Task: estimate the RPA@r²SCAN result for Hf2AlSiGe [Cm].
Answer: ΔH_mix relative to Hf2AlSi2 (Immm) and Hf2AlGe2 (Immm) 3.129 meV per atom